First-principles data

1. K₂AlH₅ in P4/mmm: LDA hole effective mass (harmonic mean over directions) 0.737 m0, VRH shear modulus G 18.37 GPa, E_Hill 44.27 GPa, second-order elastic constant C11 49.78 GPa, second-order elastic constant C12 1.69 GPa
2. LaScO₃ in P2₁/m: LDA (remark: doubtful) hole effective mass (harmonic mean over directions) 2.240 m0